Computed values

LAK on r2SCAN geometries predicts that an O atom (bonded to 1 In and 2 Ga; 3.43 Å from the defect) at an O vacancy with one H 2.6 Å away (charge -1; as H on metal; the missing O was bonded to 1 In and 2 Ga; the metals nearest to the vacant site are Ga at 1.4 Å, In at 1.9 Å, Ga at 2.1 Å, Zn at 3.1 Å and Ga at 3.4 Å) in In-Ga-Zn oxide (amorphous, 1:4:1 metal atomic ratio) (remark: such values missed their lab check; a learned potential made the glass; metals trap two of the electrons, and in HSE06 such forms are almost never as stable as charge +1) has a quadrupole coupling C_Q of ¹⁷O of 4.88 MHz.
r2SCAN molecular dynamics gives one impact of a neutral 5 eV O atom on reconstructed adsorbate-free β-Si3N4(0001) (incident along the normal, on a line that passes 1.78 Å from N 0.8 Å below the top and 0.46 Å from Si 1.9 Å below the top, slab at 0 K, depths below the host's highest atom, negative above it) (remark: one trajectory, not a mean) a distance from the projectile to its nearest atom (at 54.7 fs) of 1.59 Å, a distance from the projectile to its nearest atom (at 68.2 fs) of 1.41 Å, a distance from the projectile to its nearest atom (at 82.1 fs) of 1.69 Å, a distance from the projectile to its nearest atom (at 103.3 fs) of 1.48 Å, a distance from the projectile to its nearest atom (at 165 fs) of 1.48 Å and a distance from the projectile to its nearest atom (at 207.1 fs) of 1.44 Å.
LAK on r2SCAN geometries predicts that an O atom (bonded to 1 In and 2 Ga; 3.41 Å from the defect) at interstitial H (charge +1; as a hydroxyl; nearest metals Ga at 2.6 Å, In at 2.7 Å, In at 2.7 Å, Zn at 3.2 Å and Ga at 3.2 Å) in In-Ga-Zn oxide (amorphous, 2:3:1 metal atomic ratio) (remark: such values missed their lab check; a learned potential made the glass; includes a lasting rearrangement of the glass) has a quadrupole coupling C_Q of ¹⁷O of 4.34 MHz.
r²SCAN gives the point defect Zn_i in Ni3Si (Pm-3m) (remark: not checked against measurements; it pushes an atom of Ni off its site) a solution energy (against bulk Zn) of 3.93 eV.